First-principles data

Calculations on a pair made of a substitutional phosphorus impurity at the silicon site and a substitutional vanadium impurity at the silicon site in 4H-SiC (4H polytype, charge +1, spin 1/2, on the quasi-cubic site of Si and the quasi-cubic site of Si, about C1 symmetry, nucleus: C with 3 Si at 1.87 to 1.88 Å and 1 V at 1.98 Å, 1.98 Å from the atom with the most spin) with r²SCAN on HSE06 geometries yield a Voronoi atomic spin population ρ of -0.007 electrons. With r²SCAN with HSE06 band edges + a polaron self-interaction correction, we obtain for a substitutional potassium impurity at the magnesium site in MgZnO2 (Pmc2_1) (an ordered alloy, in the growth that favours it most, with chemical potentials relative to the elements of -1.68 eV for K and -4.85 eV for Mg) (remark: the host itself is unstable; the chemical potentials are unsure; not converged with the cell's size; not checked against measurements) a charge-state 0 formation energy (EF at the VB maximum) of 2.34 eV. With rev-vdW-DF2//r²SCAN+rVV10, we obtain for the reaction GeH3SiH3(g) → GeH2SiH3* + H* (dissociative adsorption) at neighbouring atoms of two dimers in one row (bare Ge and bare Ge) on bare germanium (001) wafer surface, 2×1 reconstructed (2.56 nm² cell) (remark: not checked against measurements) an E_ads before reaction (negative = bound) of -0.52 eV and a reaction energy relative to the separated reactants of -1.27 eV. Calculations on the mean line of the regular Si atoms 3 to 5.5 Å from the metal in the amorphous SiO2 in a stack of amorphous SiO2 layer contacted on both sides by Pt(111) with PBEsol ΔSCF on r²SCAN geometries (remark: one small model of the interface; the stack has a lower, rebuilt form; the oxide's binding energies are probably too high) yield a Si 2p CEBE (zero at EF, scale calibrated to one measured line) of 102.45 eV. Calculations on the gas-phase ligand exchange ZrHCl3 + BH3 → ZrH2Cl2 + BH2Cl with ωB97X-D3(BJ) yield a Zr–H internuclear separation for the new bond in the first-listed product of 1.83 Å, a Zr-H Mayer BO (bond formed, product 1) of 0.97 and a partial atomic charge (Hirshfeld) on Zr in product 1 of 0.67 e. Calculations on Br trapped at a vacancy of Al in PtAl2 (Fm-3m) (Br next to 4 Pt and 6 Al, including the vacancy's formation, Br taken from Br2 gas, removed Al referred to the pure element) with r2SCAN (remark: not checked against measurements) yield a solution energy E_sol excluding zero-point energy of 2.57 eV and a dissolution energy including zero-point vibrational energy of 2.58 eV. Calculations on the surface reaction AlCl2F* → AlCl2* + F* on IrAl (110), Al/Ir-terminated, carrying 11.7 F per nm² beforehand (1.02 nm² cell) with rev-vdW-DF2 (remark: this method missed its lab check on clean surfaces' barriers; the layer has a lower arrangement that the search missed; the surface itself rearranges; the layer rearranges into a higher form than its reference, and a lower one may exist; may include a further rebuilding of the surface; only an estimate, as no saddle converged; the clean surface's value is doubtful) yield a TS energy shift, covered minus clean surface, gas-referenced of 0.95 eV. Calculations on an adsorbed Mg 5-mer on O-modified Ru(0001) (2×2 adlayer, θ = 1/4, hcp threefold sites) (lowest heaped or upright form) with r²SCAN+rVV10 (remark: the slab's magnetism may be an artefact) yield a shortest Mg-Mg distance in the cluster of 2.91 Å, a shortest bond length to surface O of 2.01 Å, a net Hirshfeld spin moment of the cluster of 0.2 μ_B and a metal–support adhesion energy of the whole cluster, with the free cluster held in its adsorbed shape (positive if bound) of 7.44 eV. With PBEsol ΔSCF on HSE06 geometries, we obtain for an O atom (bonded to 3 In at 2.04 to 2.30 Å; 3.7 Å from the defect's centre; 4.1 Å into the amorphous In2O3 from the interface) at an O vacancy with 2 N in place of 2 O beside it (charge +3; spin moment 1 μB; 1.0 Å into the amorphous In2O3 from the interface) in a stack of amorphous HfO2 on amorphous In2O3 (remark: atoms' shifts narrowly missed their lab check; one small model of the interface; the mean of any spin-split line; includes a wider rearrangement of the stack; an unsure alignment; atoms move off their sites; the defect has rebonded away from its first site) an O 1s CLS vs. the same atom with the defect absent of 0.29 eV. With rev-vdW-DF2, we obtain for the band of the Si-N stretch of NH bonded to Ru and Si (one mode per cell) at the reacting site after the step N-H* + RuCp2 → N-Ru(C5H5)* + CpH on (0001) face of beta-Si3N4 carrying 6.0 NH2 sites and 6.0 NH sites per nm² (1.5 nm² cell) (remark: not checked against measurements; the product may have lower forms) an infrared intensity per cell for polarization perpendicular to the surface of 43 km/mol. With rev-vdW-DF2//r²SCAN+rVV10, we obtain for adsorbed SiF4 on fluorinated bixbyite-phase In2O3(111) with a bridging F density of 3.4 nm⁻² (coverage 0.56 per nm², intact) (remark: not checked against measurements; a bond of the surface opens) an adsorbate binding energy Eb (more negative = stronger binding) of -0.57 eV. With LAK ΔSCF on r²SCAN geometries, we obtain for an O atom (of a hydroxyl; neighbours Ga at 1.89 Å (which has 4 O), Ga at 2.05 Å (5 O); H at 0.985 Å; 0.99 Å from the defect) at interstitial H (charge -1; as a hydroxyl; nearest metals Ga at 2.3 Å, Ga at 2.3 Å, Ga at 2.4 Å, Ga at 2.5 Å and Ga at 2.9 Å) in Ga2O3 with an amorphous structure (remark: a learned potential made the glass; metals trap two of the electrons; includes a lasting rearrangement of the glass; without the cell's charged background, about 0.2 eV higher per unit of positive charge) an O 1s core-level binding energy shift relative to the O average in the defect-free film of 1.13 eV. With ωB97M-V/SMD//B3LYP-D4, we obtain for the third transition state in the aqueous cleavage of the Si-O bond of Si(OH)3-OHf(OH)3 (a cluster model of a silicate of Hf) by H3PO4 (3 further explicit waters, etchant at 1 mol/L, associative path; at this point: H transfer) a Si(central)–O(leaving) Wiberg index of 0.61, an IAO net charge q(Si) of the central atom of 1.88 e and an IAO partial charge of the leaving oxygen atom of -0.85 e. Calculations on the splitting of cyclo[CH(O)CH2CH2CHCHCH2CH2CH] into cycloocta-1,5-diene and atomic oxygen on rhodium (100) (all species adsorbed) (cod: 1,5-cyclooctadiene) with harmonic transition-state theory on rev-vdW-DF2 (remark: this method missed its lab check on barriers) yield a log10 kf(200 °C) in s⁻¹ of 4.8, a log10 kf(300 °C) in s⁻¹ of 6.4, a log10 kf(400 °C) in s⁻¹ of 7.5 and a log10(k_rev/s⁻¹) at 300 °C, per site at unit coverages of 1.7. With r2SCAN, we obtain for TaN (P-6m2) (WC-type structure, in tension along [2-1-13], other stresses relaxed) a ΔV/V0 at 1% tensile strain of 0.6 %, a ΔV/V0 at 2.5% tensile strain of 1.4 %, a ΔV/V0 at 5% tensile strain of 2.9 %, a ΔV/V0 at 7.5% tensile strain of 4.3 %, a ΔV/V0 at 10% tensile strain of 5.8 % and a ΔV/V0 at 12.5% tensile strain of 7.2 %. With harmonic transition-state theory on r²SCAN+rVV10//rev-vdW-DF2, we obtain for Al(CH3CH(CH2)CH3)* decomposition to Al* and CH3CH(CH2)CH3* on aluminum-terminated Ni2Al3(10-11) (remark: the same calculation in rev-vdW-DF2 missed its lab check on barriers) a log10 kf(200 °C) in s⁻¹ of 2.8, a log10 kf(300 °C) in s⁻¹ of 4.5, a log10 kf(400 °C) in s⁻¹ of 5.8 and a log10(k_rev/s⁻¹) at 300 °C, per site at unit coverages of 2.6. Calculations on a near-interface O dangling bond (one Si back-bond) in the SiO2/Si(111) system (4.2 Å into the amorphous SiO2 from interface 1) with HSE06 (remark: one site in one model; the defect moves or rebonds away from this site; its rebonding leaves an atom further out short of a bond) yield a M_tot (spin) for charge state 0 of 1 μ_B, a shortest bond length of the O atom, to Si, charge state 0 of 1.628 Å, an intrinsic atomic orbital (IAO) partial charge of O in charge state 0 of -0.92 e and a largest atomic Hirshfeld spin population, on Si, charge state 0 of 0.56 μ_B. Calculations on Co on Si's site in Si2N2O (Cmc21) (charge 0, spin 5/2, about C1 symmetry, nucleus: Co with 1 O at 1.78 Å and 3 N at 1.81 to 1.84 Å, part of the defect and with the most spin) with r²SCAN on HSE06 geometries (remark: transition-metal guests' couplings missed their lab check; the orbital term is left out, and may be large; in a test radical the isotropic part was over 25% off the all-electron value) yield an isotropic hyperfine coupling constant of ⁵⁹Co of -108 MHz and a ⁵⁹Co anisotropic HFCC T (A∥ = a_iso + 2T) of -3.75 MHz. Calculations on the etch step *Y + *OH + HF(g) + H2O(g) → *Y-F + H2O(g) + H2O(g) (HF turning OH into H2O, with H2O as the proton's relay) on hydroxylated bixbyite Y2O3(111), with 3.1 bridging OH per nm² (1.94 nm² cell) with r²SCAN+rVV10 (remark: not checked against measurements; a lower path may exist) yield an E(TS) − E(adsorbed state) of 0.36 eV, an energy of the TS referenced to the separated reactants of -1.20 eV and a reverse barrier from the adsorbed products of 1.30 eV. Calculations on an O atom (bonded to 3 In and 1 Zn; 2.90 Å from the defect) at an O vacancy with one H 4.0 Å away (charge -1; as H on metal; the missing O was bonded to 2 In and 2 Zn; the metals nearest to the vacant site are Ga at 1.6 Å, In at 1.6 Å, Zn at 2.1 Å, Ga at 3.2 Å and Zn at 3.4 Å) in a-In–Ga–Zn–O with cation ratio In:Ga:Zn = 3:1:1 with r2SCAN (remark: not checked against measurements; a learned potential made the glass; it may ionize in a larger cell; metals trap two of the electrons, and in HSE06 such forms are almost never as stable as charge +1; without the cell's charged background, about 0.2 eV higher per unit of positive charge; with the core hole its sign may differ) yield an initial-state O 1s core-level binding energy shift relative to the O average in the defect-free film of -0.39 eV and an O 1s BE shift (initial state only, same atom, defective minus pristine) of -0.20 eV. With r²SCAN-D4/SMD//B3LYP-D4, we obtain for the aqueous cleavage of the Si-Si bond of SiF3-SiH2SiH3 (a cluster model of silicon) by water (3 further explicit waters, in pure water, associative path) (remark: this method missed its lab check; the change with temperature is unreliable) a log10 k (Eyring, per bond, k in s⁻¹, 80 °C, pure water) of 0.5 and a log10 k (Eyring, per bond, k in s⁻¹, 160 °C, pure water) of 1.3. With harmonic transition-state theory on r²SCAN+rVV10//rev-vdW-DF2, we obtain for HCOOH(ads) → CHOH(ads) + O(ads) on acetylacetonate-covered Mo(110) (2.3 ligands/nm²) (1.75 nm² cell, acac: acetylacetonate) (remark: the same calculation in rev-vdW-DF2 missed its lab check on clean surfaces' barriers; the layer has a lower arrangement that the search missed; any barrier to entering the layer is left out) a log10 of the reactive sticking probability at 300 °C, assuming no blocking by the layer of 0.0. Calculations on the aqueous conversion of [V(C2O4)(H2O)4]⁺ (octahedral, triplet, ligand bound by 2 carboxyl O) to [V(C2O4)(H2O)5]⁺ (capped trigonal prismatic, triplet, ligand bound by 2 carboxyl O) (balanced by liquid water; ligand, in any protonation state: oxalate) with PBE0-D3(BJ)/SMD//B3LYP-D4 with no outer waters (remark: not checked against measurements) yield a standard Gibbs energy change at 25 °C of 21.8 kJ/mol. Calculations on an O atom (bonded to C; accepting an H bond from O; one of 5 alike) of intact adsorbed dicobalt hexacarbonyl tert-butylacetylene on hydroxyl-covered monoclinic ZrO2(-111) with a bridging OH density of 4.5 × 10¹⁴ cm⁻² (coverage 0.75 per nm²) with r²SCAN on r²SCAN+rVV10 geometries (remark: at best metastable, as a reacted form is lower; less sure, as electrons probably drifted into a level that the hole pulls down) yield an O Bader charge (core-hole state, incl. hole charge) of -0.71 e and an extra electrons in the adsorbate's Bader volumes with the core hole relative to the ground state (overestimate of charge transfer) of 0.10. Calculations on Br migration by the interstitial mechanism in BN (F-43m) (path: the lowest for long-range travel, charge +1) with r2SCAN (remark: a rival form or path lies close; not checked against measurements) yield a migration barrier at a hydrostatic volumetric strain of -1.5% of 5.800 eV, a migration barrier at a hydrostatic volumetric strain of +1.5% of 5.733 eV, a migration energy at -2% biaxial strain in the (001) plane for the most favorable orientation of 6.272 eV, a migration energy at +2% biaxial strain in the (001) plane for the most favorable orientation of 5.590 eV, a lowest migration barrier over all orientations with uniaxial stress along [110] giving -1% strain of 5.753 eV and a lowest migration barrier over all orientations with uniaxial stress along [110] giving +1% strain of 5.735 eV. Calculations on a Zn atom (neighbours O at 1.95, 1.95, 1.98 and 2.17 Å; nearest metal Zn at 2.86 Å; 2.96 Å from the defect) at interstitial H (charge +1; as a hydroxyl; nearest metals Zn at 2.4 Å, Zn at 2.5 Å, Zn at 2.5 Å, Zn at 2.6 Å and In at 2.7 Å) in amorphous In-Zn oxide (In:Zn = 1:5) with r2SCAN (remark: such values missed their lab check; a learned potential made the glass) yield a ⁶⁷Zn NQCC (C_Q) of 15.6 MHz and an electric-field-gradient (EFG) asymmetry η of 0.56. Calculations on a vacancy on P's site in zinc-blende GaP (F-43m) (charge +1) with PBEsol (partly with r²SCAN force constants) + T-matrix (remark: not checked against measurements; the defect's scattering is probably a little low; a charged defect's resonance can depend on the cell's size; a lower structure may have been missed; this charge state may not be the stable one; rough, as an atom is too loosely held to be harmonic) yield a frequency of the lowest phonon-scattering resonance, sharp or broad, determined from scattering phase shifts of 0.84 THz. Calculations on Al(C2H5)(EtCp) adsorbed on Al-terminated NiAl(100) with rev-vdW-DF2 (remark: an adsorbate's ring lies on the surface, and has nearly left its metal; some starts fell apart, so it may be short-lived) yield a q_ads (Bader) of -2.29 e, a ΔΦ (after minus before adsorption) at one adsorbate per 1.49 nm² of 0.10 eV and a highest harmonic vibrational frequency of the adsorbate of 2991 cm^-1. Calculations on TiAl3 (I4/mmm) (D022 structure, in tension along [100], other stresses relaxed) with r2SCAN yield a ΔV/V0 at 13.1% tensile strain of 6.6 %, a ΔV/V0 at 13.8% tensile strain of 3.6 % and a ΔV/V0 at 15% tensile strain of 2.7 %. With r²SCAN on HSE06 geometries, we obtain for a pair made of a substitutional gallium impurity at the zinc site and a substitutional nitrogen impurity at the oxygen site in ZnO (charge +1, spin 1/2, about Cs symmetry, nucleus: O with 4 Zn at 1.94 to 2.03 Å, 3.16 Å from the atom with the most spin) (remark: in a test radical the isotropic part was over 25% off the all-electron value) a ¹⁷O isotropic hyperfine coupling constant of -10.4 MHz and an anisotropic part b of the ¹⁷O hyperfine interaction (A∥ = a_iso + 2b) of -10.0 MHz. With HSE06 on r²SCAN geometries, we obtain for an O atom (bonded to 1 In and 2 Ga; to 2 In and 2 Ga without the defect; 3.16 Å from the defect) at an O vacancy (charge +2; the missing O was bonded to 1 In, 1 Ga and 1 Zn; nearest metals Ga at 1.9 Å, Zn at 2.0 Å, In at 2.6 Å, Ga at 3.3 Å and Ga at 3.3 Å) in a-In–Ga–Zn–O with cation ratio In:Ga:Zn = 2:1:2 (remark: such values missed their lab check; a learned potential made the glass; includes a lasting rearrangement of the glass) an oxygen-17 quadrupolar coupling C_Q of 5.43 MHz. Calculations on vanadium (V, which isn't a vacancy) on Al's site in YAG (Y3Al5O12) (Ia-3d) (on the 16a site with 6 O neighbours at a mean 1.92 Å, with the pure elements as reservoirs) with rev-vdW-DF2 with HSE06 band edges (remark: not checked against measurements) yield a formation energy (EF = Eg/2) of 2.01 eV and a lowest-formation-energy charge state at midgap of 1 e.